## amorphous Al2O3 with no surface termination, one impact of a neutral 50 eV Ar atom, incident at 90° to the surface plane, undeflected path 0.79 Å from O and 0.88 Å from Al, respectively 0.6 and 1.2 Å beneath the highest host atom, depth positive below that atom, target temperature 0 K
r²SCAN molecular dynamics results
remark: one trajectory, not a mean; a learned potential made the glass
ΔE_pot at 0.8 fs: -0.02 eV
ΔE_pot at 5 fs: 0.14 eV
ΔE_pot at 9.2 fs: 1.61 eV
ΔE_pot at 13.4 fs: 8.21 eV
ΔE_pot at 19 fs: 19.58 eV
ΔE_pot at 20 fs: 21.41 eV

## initially bare cubic TaN(100), then modified (added O: 5.2 per nm²), recoil ejection of N from the surface, kick along the outward normal to the N atom, which has 3 N-Ta bonds to the surface and lies 0.81 Å below the highest atom, 0.77 nm² cell at 0 K, one trajectory after a recoil of 10.39 eV
r²SCAN molecular dynamics results
ΔE_pot at 4.62 fs: 1.53 eV
ΔE_pot at 9.91 fs: 4.37 eV
ΔE_pot at 15.34 fs: 6.09 eV
ΔE_pot at 23.05 fs: 6.93 eV
ΔE_pot at 33.39 fs: 7.50 eV
ΔE_pot at 43.34 fs: 7.96 eV

## fluorinated m-HfO2(001) (7.6 bridging F nm⁻²), further modified with 0.9 nm⁻² of O each replaced by 2 F, recoil ejection of HfF4 from the surface, collective outward surface-normal recoil of 12.74 eV on HfF4 with its co-shared ligands, 3 Hf-O and 3 F-Hf substrate bonds, Hf 1.70 Å below the highest atom, 1.06 nm² cell, 0 K, one trajectory
r²SCAN molecular dynamics results
remark: may be off, as the trajectory didn't conserve energy well
ΔE_pot at 16.79 fs: 1.70 eV
ΔE_pot at 37.59 fs: 3.33 eV
ΔE_pot at 58.58 fs: 4.56 eV
ΔE_pot at 85.58 fs: 6.83 eV
ΔE_pot at 117.35 fs: 8.04 eV
ΔE_pot at 154.68 fs: 8.20 eV

## initially adsorbate-free Mo(100) slab with N added at an areal density of 10.1 nm⁻², recoil ejection of Mo from the surface, kick along the outward normal to Mo, 9 Mo-Mo and 4 Mo-N bonds to the surface, 0.25 Å below the highest atom, 0.79 nm² cell at 0 K, one trajectory at 7.634 eV recoil
r²SCAN molecular dynamics results
ΔE_pot at 14.73 fs: 1.18 eV
ΔE_pot at 27.81 fs: 2.47 eV
ΔE_pot at 47.46 fs: 4.34 eV
ΔE_pot at 69.92 fs: 5.43 eV
ΔE_pot at 97.99 fs: 5.93 eV
ΔE_pot at 131.67 fs: 6.48 eV

## initially adsorbate-free Al(111) slab with O added at an areal density of 21.8 nm⁻², recoil ejection of AlO from the surface, 15.28 eV outward recoil normal to the surface applied to all of AlO including shared ligands, one trajectory, 4 Al-Al, 3 Al-O, 2 O-Al bonds to the surface, Al 0.66 Å below the highest atom, A = 0.83 nm², T = 0 K
r²SCAN molecular dynamics results
ΔE_pot at 6.63 fs: 1.52 eV
ΔE_pot at 13.69 fs: 3.21 eV
ΔE_pot at 20.09 fs: 4.94 eV
ΔE_pot at 28.7 fs: 7.11 eV
ΔE_pot at 39.49 fs: 8.97 eV
ΔE_pot at 50.92 fs: 10.05 eV

## Cl:Si0.5Ge0.5(100)-2×1 with one terminal Cl on each of the two atoms of every dimer, recoil ejection of GeCl from the surface, 1.22 nm² cell, 0 K, one simulation of a 7.903 eV kick along the outward normal to the whole GeCl unit, which is anchored by 3 Ge-Si bonds and whose Ge sits 2.09 Å below the top atom
r²SCAN molecular dynamics results
ΔE_pot at 14.89 fs: 0.88 eV
ΔE_pot at 30.23 fs: 2.46 eV
ΔE_pot at 47.64 fs: 3.91 eV
ΔE_pot at 72.06 fs: 4.68 eV
ΔE_pot at 95.91 fs: 5.03 eV
ΔE_pot at 127.71 fs: 5.52 eV

## NH2/NH-bearing β-Si3N4(0001) (6.0 and 6.0 per nm² respectively) after 6.0 exchanges per nm² of NH2 for Cl, one impact of a neutral 25 eV Ar atom, incidence ⊥ surface, H 0.08 Å off the incident axis at height 0.7 Å, N 0.49 Å off it at depth 0.1 Å, slab T = 0 K, depth from the top host atom (+ below, − above)
r²SCAN molecular dynamics results
remark: one trajectory, not a mean
ΔE_pot at 1.2 fs: -0.02 eV
ΔE_pot at 7.1 fs: 0.04 eV
ΔE_pot at 13 fs: 0.44 eV
ΔE_pot at 19 fs: 1.68 eV
ΔE_pot at 25.1 fs: 4.73 eV
ΔE_pot at 32.7 fs: 10.18 eV

## initially adsorbate-free Cu(111) slab with I added at an areal density of 6.1 nm⁻², recoil ejection of I from the surface, T = 0 K, cell area A = 0.66 nm², E_recoil = 3.1 eV, outward and ⊥ surface, outermost I bound to 3 substrate Cu atoms, single trajectory
r²SCAN molecular dynamics results
remark: may be off, as the trajectory didn't conserve energy well
ΔE_pot at 24.77 fs: 0.47 eV
ΔE_pot at 53.92 fs: 1.15 eV
ΔE_pot at 88.52 fs: 1.75 eV
ΔE_pot at 124.4 fs: 2.14 eV
ΔE_pot at 178.2 fs: 2.42 eV
ΔE_pot at 237.99 fs: 2.50 eV

## bare p(2×2) buckled-dimer (100) surface of germanium modified by adding 12.5 fluorine atoms per square nanometer, recoil ejection of F from the surface, one trajectory with 5.395 eV imparted along the outward normal to the topmost atom, F, held to the surface by 1 F-Ge bond, 1.28 nm² surface cell at 0 K
r²SCAN molecular dynamics results
ΔE_pot at 7.74 fs: 1.71 eV
ΔE_pot at 17.82 fs: 3.37 eV
ΔE_pot at 31.9 fs: 4.18 eV
ΔE_pot at 47.17 fs: 4.52 eV
ΔE_pot at 70.05 fs: 4.65 eV

## siloxane-terminated bare α-quartz SiO2(0001), one impact of a neutral 25 eV H atom, incident along the normal, aimed at a point 0.1 Å from the highest Si atom, on a line that passes 1.57 Å from O at the top and 1.51 Å from O 0.1 Å below the top, slab at 0 K, depths below the host's highest atom, negative above it
r²SCAN molecular dynamics results
remark: the pseudopotentials make the closest collision's repulsion too low; one trajectory, not a mean
ΔE_pot at 5.8 fs: 1.81 eV
ΔE_pot at 6.8 fs: 0.72 eV
ΔE_pot at 7.7 fs: 0.67 eV
ΔE_pot at 8.7 fs: 0.94 eV
ΔE_pot at 50.2 fs: 1.20 eV

## AlN(0001) covered with ¾ F per top-layer Al, recoil ejection of AlF from the surface, collective outward surface-normal recoil of 13.7 eV on AlF with its co-shared ligands, 3 Al-N and 1 F-Al substrate bonds, Al 1.81 Å below the highest atom, 1.00 nm² cell, 0 K, one trajectory
r²SCAN molecular dynamics results
ΔE_pot at 7.24 fs: 1.63 eV
ΔE_pot at 15.16 fs: 4.35 eV
ΔE_pot at 24.25 fs: 6.82 eV
ΔE_pot at 36.52 fs: 8.46 eV
ΔE_pot at 54.69 fs: 9.91 eV
ΔE_pot at 77.36 fs: 9.76 eV

## Si(111) bearing one H on each top Si atom, 5.2 per nm² of these then exchanged for Cl, one impact of a neutral 25 eV Ar atom, incidence ⊥ surface, Cl 1.16 Å off the incident axis at height 2.0 Å, Si 1.16 Å off it at depth 0.1 Å, slab T = 0 K, depth from the top host atom (+ below, − above)
r²SCAN molecular dynamics results
remark: one trajectory, not a mean
ΔE_pot at 34.8 fs: 3.90 eV
ΔE_pot at 43.3 fs: 3.52 eV
ΔE_pot at 79.4 fs: 13.10 eV
ΔE_pot at 141 fs: 12.63 eV
ΔE_pot at 231.5 fs: 12.28 eV
ΔE_pot at 293.9 fs: 10.78 eV

## non-crystalline InGaZnO4 with OH, rearranged, then with added HCl at an areal density of 3.4 nm⁻², recoil ejection of ZnCl from the surface, 1.16 nm² cell, 0 K, one simulation of a 5.227 eV kick along the outward normal to the whole ZnCl unit, which is anchored by 2 Zn-O bonds and whose Zn sits 1.08 Å below the top atom
r²SCAN molecular dynamics results
remark: may be off, as the trajectory didn't conserve energy well; a learned potential made the glass
ΔE_pot at 227.8 fs: 3.27 eV

## 4H-polytype SiC(0001) with a full layer of H, one on each top Si atom, recoil ejection of C from the surface, single trajectory, 19.69 eV given to the C 2.10 Å lower than the top atom of the slab (4 C-Si bonds to the surface), directed 25° off the outward normal along a random unobstructed azimuth, 0.98 nm² lateral cell, 0 K
r²SCAN molecular dynamics results
ΔE_pot at 35.49 fs: 14.45 eV
ΔE_pot at 47.46 fs: 16.06 eV
ΔE_pot at 60.97 fs: 16.69 eV
ΔE_pot at 77.66 fs: 16.13 eV

## bare TiN(100), one impact of a neutral 25 eV Xe atom, incident along the normal, aimed at a point 0.1 Å from the highest Ti atom, on a line that passes 0.10 Å from Ti 0.2 Å below the top and 0.10 Å from N 2.2 Å below the top, slab at 0 K, depths below the host's highest atom, negative above it
r²SCAN molecular dynamics results
remark: one trajectory, not a mean
ΔE_pot at 277 fs: 5.32 eV

## 1L-MoS2, one impact of a neutral 25 eV F atom, 0° off-normal, 0 K slab, initial line of flight 1.44 and 1.89 Å from two S atoms of the top layer, depth z positive into the slab from the outermost host atom
r²SCAN molecular dynamics results
remark: one trajectory, not a mean
ΔE_pot at 0.6 fs: -0.46 eV
ΔE_pot at 4.5 fs: -0.68 eV
ΔE_pot at 8.4 fs: -0.89 eV
ΔE_pot at 12.3 fs: -0.08 eV
ΔE_pot at 16.3 fs: 3.74 eV
ΔE_pot at 20.8 fs: 6.02 eV